Compound & Space group & Case & Functional & Result \\
\hline
intermetallic IrAg2CuAl4 & P3m1, #156 & - & TM & density of states within about 0.4 eV of the Fermi energy 0.250 states/eV per atom \\
Al2PSb & Pmc21 & (110) surface, 10.6 Å film & SCAN+rVV10 & calculated smallest valence-to-conduction band gap at the same k-point 1.675 eV \\
CsK3Te2Cl8I4 & P-4m2, #115 & - & RS-DDH & calculated E_gap 3.22 eV \\
Sc2In2GaN5 & R-3m & neutral Sc vacancy, 30-atom cell, from the pure elements & PET-OMat-S (machine-learned potential) & ΔEf 8.10 eV \\
Co5Sn7 & I4mm & Ru substituting for Co (9-fold site), 1 in 15 & HSE06 hybrid DFT & substitution energy -0.73 eV \\
Fe & - & (0001)-oriented slab, about 8 Å thick, with indium in place of the outermost iron & AM05 & density of states within about 0.2 eV of the Fermi energy 0.947 states/eV per atom; electron spin polarization in an energy window around EF 3.88 %; maximum local spin moment 0.843 μB \\
intermetallic SrCa2Cu9 & C2/m, #12 & Ag_Cu (site 2 of 3), site fraction 1/27 & r2SCAN meta-GGA & a 9.099 angstrom; lattice constant b 5.251 angstrom; c 8.847 angstrom; average of the 6 shortest interatomic distances from the doping site 2.621 angstrom; atomic volume change ΔΩ/Ω0 1.293 % \\
LaW2Si2C & P4/mmm, #123 & - & r2SCAN meta-GGA & a 4.228 angstrom; c 5.494 angstrom \\